Simulation summary

Compound	Symmetry	System	Method	Calculated band gap E_g [eV]	experiment
HgTe (mercury telluride)	Pmmn	-	DFT-LDA	0.00	HgTe (zincblende, F-43m): band gap = 0.0 eV (298 K, zero-gap, direct)
LaScNi2Sn2	P-3m1	-	HISS+SOC	0.00	-
WHfS2Se2	R3m	-	HSE06 hybrid DFT	0.00	-
Hf3Sb	Pm-3n	on the lattice of Ti3Sb	HSE06 hybrid DFT	0.00	-